DFT results

formula; space group; system; functional; remark; result
Hf2ZrSe3Te3; Cm; sheet, 1 layer; r²SCAN; -; DOS near EF (about ±0.2 eV) 0.110 states/eV per atom
Cd3HgZnTe5; R3m, rhombohedral; -; Stillinger-Weber (force field); -; c44 16.13 GPa
Y2GaAlO6; R3, rhombohedral; In substitutional on Y (InY) (site 1 of 2), 1-in-8 replacement; GGA-PBE; doubtful: it includes the strain energy of another functional's geometry; substitution energy E_sub 4.95 eV
SiGe; Pmma, orthorhombic; (100) surface, film thickness: 5.9 Å, termination: H; GGA-PBE; -; computed lowest direct band-gap energy E_dir 1.567 eV